Crystal  Space group  System  Method  Si off-centering distance d_off [Å]
ZnTe  No. 216  Si_Te center, charge state -2  DFT-r2SCAN  0.00